triclinic CuO<sub>3</sub>Zr (P-1, #2) | r2SCAN meta-GGA | magnetic moment per atom 0.0 μB/atom
monoclinic CrHo<sub>2</sub>O<sub>5</sub> (C2/c, #15) | r2SCAN+U (remark: 4f moments left out) | magnetic moment per atom 0.2 μB/atom